When an ordered monolayer of the carboxylic acid C12H22O2 (R-COOH → RCOO* + ½ H2, R = undec-10-enyl) on (111) face of bare platinum (Γ = 4.28 molecules nm⁻², 2/cell) is calculated with rev-vdW-DF2 (remark: this kind of calculation missed its lab check), the monolayer thickness (from the uncoated surface's top atom to the molecules', not counting H) is 13.2 Å. We ran rev-vdW-DF2 on an ordered monolayer of the carboxylic acid C12H25NO2 (R-COOH → RCOO* + H*, R = 11-aminoundecyl, H* on a surface anion) on pristine m-WO₃(001) (Γ = 3.69 molecules nm⁻², 2/cell) (remark: this kind of calculation missed its lab check; protons moved, so the layer isn't quite the equation's product) and found that its monolayer thickness (from the uncoated surface's top atom to the molecules', not counting H) is 11.0 Å. When an ordered monolayer of the amine C4H11N (R-NH2 → RNH2*, R = butyl) on bare Ag(111) (5.56 molecules per nm², 2 per cell) is calculated with rev-vdW-DF2 (remark: this kind of calculation missed its lab check; not every molecule is bonded to the surface), the monolayer thickness (from the uncoated surface's top atom to the molecules', not counting H) is 7.5 Å. When an ordered monolayer of the phosphonic acid C18H39O3P (R-PO(OH)2 → RPO3H* + H*, R = octadecyl, H* on a surface anion) on clean (101̄0) facet of GaN (Γ = 4.06 molecules nm⁻², 2/cell) is calculated with rev-vdW-DF2 (remark: this kind of calculation missed its lab check; protons moved, so the layer isn't quite the equation's product), the monolayer thickness (from the uncoated surface's top atom to the molecules', not counting H) is 19.2 Å. When an ordered monolayer of the carboxylic acid C12H24O3 (R-COOH → RCOO* + H*, R = 11-hydroxyundecyl, H* on a surface anion) on bare AlN(10-10) (4.32 molecules per nm², 2 per cell) is calculated with rev-vdW-DF2 (remark: this kind of calculation missed its lab check), the monolayer thickness (from the uncoated surface's top atom to the molecules', not counting H) is 13.9 Å.